First-principles data

| Formula | Symmetry | System | Method | Remark | Result | experiment |
|---|---|---|---|---|---|---|
| Mo3SeS5 | - | sheet | SCAN | doubtful | electron affinity 4.20 eV | - |
| monoclinic Ge₆Si | C2/m | Ga substituting for Si (Ga_Si), 25% Ga doping | BLYP | - | computed HOMO-LUMO gap 0.000 eV | - |
| Ta₂VS₆ | - | 2D sheet | GGA-PBEsol | doubtful: the cell and its end members may not have kept one structure | E_mix (reference: TaS₂ and VS₂ sheets of the same type) 5.755 meV per atom | - |
| 2H-stannic sulfide | - | - | LDA (VWN) | - | computed bandgap energy 1.00 eV | band gap 2.1 eV (berndtite) |
| CdGeBr₆ | - | 2D sheet | GGA-PBEsol | - | effective mass of electrons 2.32 m_e | - |
| tetragonal ordered Sn₀.₅Ge₀.₅O₂(110) surface | I4₁md | 9.2-Å-thick slab | DFT-LDA | - | computed bandgap energy 1.68 eV | - |
| trigonal PtCuAl₃ | P3m1 | Ag substituting for Pt (Ag_Pt), biaxial ε∥ = +2% on (0001), doping level 1/9 | r²SCAN | doubtful | D(E) averaged from about 0.4 eV below to about 0.4 eV above EF 0.226 states/eV per atom | - |
| orthorhombic ordered Sn₀.₅Ge₀.₂₅Si₀.₂₅ | Pmm2 | - | GGA-PBEsol | - | D(E) averaged from about 0.4 eV below to about 0.4 eV above EF 0.107 states/eV per atom; Hill-averaged shear modulus GH 32.16 GPa; VRH Young's modulus 81.11 GPa; ν (Hill average) 0.261; hardness (Vickers, empirical estimate) 4.856 GPa | - |
| orthorhombic zirconium diarsenide | Pnma | - | r²SCAN | - | D(E) averaged from about 0.4 eV below to about 0.4 eV above EF 0.161 states/eV per atom | - |
| bcc molybdenum | - | - | GGA-PBEsol | - | D(E) averaged from about 0.4 eV below to about 0.4 eV above EF 0.624 states/eV per atom | - |
| tetragonal TiNiCu(110) surface | I4mm | 4.4-Å-thick slab | GGA-PBEsol | - | computed bandgap energy 0.00 eV | - |
| trigonal PbSiGe₂ | P3m1 | neutral Pb on the Ge site (Pb_Ge) (next to 3 Ge and 1 Si), 36-atom simulation cell, with respect to the elemental phases | SevenNet-l3i5 (machine-learned potential) | - | defect formation enthalpy ΔHf 0.54 eV | - |
| trigonal K₂PtSi₂(112̄0) surface | P3̄m1 | 5.7-Å-thick slab | HSE | doubtful: the cells may differ in a second way, such as a distortion that only some of them made, so their differences needn't come from the stated change | computed bandgap energy 0.77 eV | - |
| orthorhombic ordered In₀.₈Ga₀.₂Sb(100) surface | Imm2 | 9.1-Å-thick slab | WC | - | electron affinity 3.73 eV | - |
| C49 titanium disilicide(001) surface | Cmcm | 8.9-Å-thick slab | r²SCAN | doubtful: it includes the strain energy of another functional's geometry | surface energy σ 1.68 J m⁻² | - |
| Mn2PdNi | - | (110) film, about 8 Å thick (on the ordered crystal's own axes) | GGA-PBEsol | - | a 4.052 Å; b 6.382 Å; average nearest-neighbor distance 2.478 Å; z_max − z_min of the atomic positions 6.182 Å | - |
| cubic plumbous fluoride | Fm3̄m | - | HSE06@PBE | - | computed bandgap energy 5.69 eV | band gap 5.0 eV (CaF2 type, approximate) |
| rhombohedral CaAg₄Bi₂ | R3̄m | neutral Bi self-interstitial (Biᵢ), supercell of 28 atoms | GGA-PBE | - | D(E) averaged from about 0.4 eV below to about 0.4 eV above EF 0.250 states/eV per atom | - |
| orthorhombic ordered W₀.₇₅Mo₀.₂₅Se₂ | Imm2 | In substituting for W (In_W) (site 2 of 2), substituted fraction x = 1/6 | rVV10 | - | a 3.431 Å; b 26.05 Å; length of lattice vector c 5.942 Å; mean dopant-site bond length (CN = 6) 2.714 Å; relative variation of the volume per atom 3.543 % | - |
| magnesium monoxide | - | slab model of the (001) surface, roughly 8 Å in thickness, outermost Mg sites occupied by Zn | DFT-LDA | - | electron affinity 3.76 eV | - |
| BaSrTi2O6 | P4mm | F substituting for O (site 2 of 4), 1 in 24 | SevenNet-0 (machine-learned potential) | - | ΔE_sub -0.70 eV | - |
| cubic Al₃Ni(111) surface | Pm3̄m | 11.1-Å-thick slab | r2SCAN+rVV10 | doubtful: it includes the strain energy of another functional's geometry | surface energy σ 0.88 J m⁻² | - |
| tetragonal Zr₃GeO₈ | I4̄2m | - | HSE06@PBE | - | computed widest DOS gap near the Fermi level EF 6.067 eV; computed HOMO-LUMO gap 6.067 eV | - |
| α-cristobalite silicon(IV) oxide(001) surface | P4₁2₁2 | 5.1-Å-thick slab | GGA-PBE | - | valence band maximum below the vacuum level 7.63 eV | SiO2 (amorphous): ionisation energy 9.4 eV |
| tetragonal LaCuAl₃(100) surface | I4mm | 10.6-Å-thick slab | GGA-PBEsol | - | surface energy σ 1.43 J m⁻² | - |
| wurtzite indium mononitride(112̄0) surface | - | 10.6-Å-thick slab | GGA-PBE | doubtful: it includes the strain energy of another functional's geometry | surface energy σ 1.30 J m⁻² | - |
| tetragonal ordered Na₀.₅K₀.₅Cl | P4/mmm | neutral Na vacancy (V_Na), supercell of 32 atoms | r²SCAN | - | total spin moment per cell 0.920 Bohr magnetons; maximum local spin moment 0.062 Bohr magnetons | - |
| rhombohedral BiSbI₆ | R3 | 2D sheet, 3-layer-thick film | PBE+D3(BJ) | - | average nearest-neighbor distance 3.043 Å; z_max − z_min of the atomic positions 17.34 Å; average interlayer distance d 6.869 Å | - |
| 3R-gallium monoselenide | - | As substituting for Se (As_Se) (site 1 of 2), biaxial ε∥ = -1% on (0001), doping level 1/14 | PBE+D3(BJ) | - | ΔE_sub 1.49 eV | - |
| hexagonal TiMoS₄ | P6̄m2 | As substituting for S (As_S) (next to 3 Mo), substituted fraction x = 1/16 | DFT-LDA | - | D(E) averaged from about 0.4 eV below to about 0.4 eV above EF 0.403 states/eV per atom | - |
| tetragonal ordered PbMo₀.₅W₀.₅O₄ | I4̄ | - | GGA-PBEsol | - | bulk modulus B 75 GPa | - |
| GeTe | - | (11-20) film, about 8 Å thick | LDA (VWN) | - | computed bandgap energy 0.68 eV | - |